First-principles data

Task: estimate the LDA on r2SCAN geometries result for 1/3[-1100](0001) slip in SiC (carborundum) [P6_3mc] (4H stacking, glide-set slip, 10×10²⁰ h⁺/cm³ of free carriers) (remark: not checked against measurements).
Answer: unstable stacking-fault energy, relaxed only along the normal 2605 mJ/m² and generalised stacking fault energy at complete slip, with relaxation restricted to the normal direction 15.9 mJ/m²